First-principles data

HSE06 + one-dimensional multiphonon theory predicts that F in an interstitial position next to H in an interstitial position in α-quartz silica (space group P3_221) (spin-polarized, total moment 1 μB at charge state +1 and 0 μB at charge state 0, not the lowest-energy structure but a metastable one at charge state 0) (remark: from an extrapolated curve; such values missed their lab check badly, and real capture can be far faster) has a hole capture cross-section σp at 300 K via direct multiphonon emission, defect charge q = 0 before capture of 9.9e-18 cm², a hole capture cross-section σp at 150 K via direct multiphonon emission, defect charge q = 0 before capture of 2.3e-18 cm², a hole capture cross-section σp at 450 K via direct multiphonon emission, defect charge q = 0 before capture of 3.1e-17 cm², a direct multiphonon hole capture coefficient at 300 K for the defect in charge state 0 of 5.6e-11 cm³/s and an activation energy of the hole capture cross section near 300 K for charge state 0 of 0.07 eV.